According to PBE+U, Eu5 Sb2 Si2 in Cmce, #64 has a formation energy from the elements of -0.71 eV/atom.

According to LDA, Ge1 S1 Se1 Zn1 in P-6m2, #187 (remark: doubtful: it includes the strain energy of another functional's geometry) has a formation energy from the elements of -0.17 eV/atom.

According to PET-OMat-S+D3(BJ) (machine-learned potential), InGa3Te4 in P3m1 has a formation energy from the elements of -0.29 eV/atom.

According to RPBE, Bi1 O8 V2 Y1 in I-4, #82 (remark: doubtful: it includes the strain energy of another functional's geometry) has a formation energy from the elements of -2.30 eV/atom.

According to SCAN, Ga1 Pb1 in I-4m2, #119 has a formation energy from the elements of 0.18 eV/atom.

Measurements on HfC (Fm-3m) find a formation enthalpy of -225.9 kJ/mol, or -1.171 eV/atom (cubic, 298 K). At the PBEsol level, rocksalt HfC in Fm-3m, #225 (remark: doubtful) shows a formation energy from the elements of -1.03 eV/atom.

At the PET-MAD-S 1.6 (machine-learned potential) level, wurtzite SiGe in P63mc (started as wurtzite) shows a formation energy from the elements of 0.03 eV/atom.

According to PBE, ZrTiS4 in Cmmm has a formation energy from the elements of -1.28 eV/atom.

According to PBE, Ge1 O6 Ru1 Sr2 in I4/m, #87 has a formation energy from the elements of -1.94 eV/atom.

At the r2SCAN level, Fe1 O6 Ru1 Sr2 in P4/mmm, #123 (remark: doubtful: it includes the strain energy of another functional's geometry) shows a formation energy from the elements of -2.16 eV/atom.

According to WC, Pb4 S1 Se4 Sn1 in C2/m, #12 (remark: doubtful: it includes the strain energy of another functional's geometry) has a formation energy from the elements of -0.52 eV/atom.

At the r2SCAN level, Bi1 O3 Ru1 in R3c, #161 shows a formation energy from the elements of -1.04 eV/atom.

According to PET-OMat-S (machine-learned potential), Ag1 Al1 Cu2 in R-3m, #166 has a formation energy from the elements of -0.08 eV/atom.

At the MACE-MPA-0 (machine-learned potential) level, Al1 In1 Mg1 O4 in R3m, #160 shows a formation energy from the elements of -2.55 eV/atom.

At the PBEsol level, Cl1 F2 Mn2 N1 in Pmmm, #47 (remark: not the ground state) shows a formation energy from the elements of -1.23 eV/atom.

At the PBE+D3(BJ) level, VReS2Se2 in P3m1 shows a formation energy from the elements of -0.56 eV/atom.